First-principles data

HgTe (space group Pnma, No. 62) by r2SCAN with spin–orbit coupling -> band gap E_g including spin-orbit coupling (r2SCAN) 0.32 eV; vs expt.: HgTe (phase not stated): band gap 0.0 eV (zero-gap material)
ScTi2Rh3 (space group P4/mmm) by DFT (r2SCAN) -> average net Bader charge per Sc atom 1.55 e, average net Bader charge per Ti atom 1.48 e, average net Bader charge per Rh atom -1.50 e
C11H10ClN3O (space group P-1, No. 2) by r2SCAN+rVV10 -> electron density-of-states effective mass 6.1 m0, effective density of states at the conduction band edge at 300 K 3.8e+20 cm^-3, gap to the next-higher conduction band 0.01 eV, hole mass 26 m0, hole DOS mass m_dh 12 m0, effective valence band density of states (300 K) 1.1e+21 cm^-3
Fe9ScTa2 (space group R-3m, No. 166) by DFT (r2SCAN) -> resistivity–mean free path product along the worst axis 28.1 ×10⁻¹⁶ Ω m², spin polarization of the current 21 %
Ge2Pt3Si2 (space group C2/m, No. 12) by DFT (r2SCAN) -> V/N 17 Å3/atom
BaGa4Se7 (space group Pc, No. 7) by r2SCAN+rVV10 -> elastic constant C46 0.1 GPa
Ca2GeP2 (space group P21/c) by r2SCAN shifted to the HSE06 gap -> refractive index n at 6° from [100] (λ = 589 nm) 2.94, index of refraction along b at a wavelength of 589 nm 3.60, refractive index n for 589 nm light polarised almost normal to the a–b plane 4.61
IrNi2Sc4 (space group R-3m, No. 166) by DFT (r2SCAN) -> average net Bader charge per Sc atom 1.46 e, average net Bader charge per Ni atom -1.81 e, average net Bader charge per Ir atom -2.22 e